Computed values

Crystal, System, Theory, Remark, Heaped or upright minus flat-lying energy difference [eV]
a 3-atom Ni cluster on bare RuO2(110), unreacted with the surface, PBEsol, the same calculation in r2SCAN+rVV10 missed its lab check; rests on an intact structure that is metastable against reacting with the surface; the slab's magnetism may be an artefact, 0.88
supported In_4 cluster on a single layer of MoTe2, unreacted with the surface, r2SCAN+rVV10, this method missed its lab check, 0.67